Calculated properties

monoclinic Ti2CoS4 (space group C2/m) by r2SCAN -> plasma frequency 2.13 eV, rms Fermi velocity 2.79 ×10⁵ m/s, resistivity times mean free path 31.5 ×10⁻¹⁶ Ω m², lowest plasma frequency 1.23 eV, highest plasma frequency 2.62 eV, resistivity times mean free path along best axis 21.8 ×10⁻¹⁶ Ω m²
MnAuSn2 (space group P-3m1) by r2SCAN -> plasma frequency 4.99 eV, rms Fermi velocity 7.54 ×10⁵ m/s, resistivity times mean free path 15.9 ×10⁻¹⁶ Ω m², lowest plasma frequency 4.12 eV, highest plasma frequency 5.37 eV, resistivity times mean free path along best axis 13.9 ×10⁻¹⁶ Ω m²
hexagonal Al6Sr2Ba (space group P6/mmm) by r2SCAN -> plasma frequency 2.64 eV, rms Fermi velocity 3.98 ×10⁵ m/s, resistivity times mean free path 30.8 ×10⁻¹⁶ Ω m², lowest plasma frequency 2.04 eV, highest plasma frequency 2.89 eV, resistivity times mean free path along best axis 25.4 ×10⁻¹⁶ Ω m²
orthorhombic Sn8In3Ba3 (space group Immm) by r2SCAN -> plasma frequency 3.77 eV, rms Fermi velocity 6.71 ×10⁵ m/s, resistivity times mean free path 25.4 ×10⁻¹⁶ Ω m², lowest plasma frequency 2.92 eV, highest plasma frequency 4.41 eV, resistivity times mean free path along best axis 19.4 ×10⁻¹⁶ Ω m²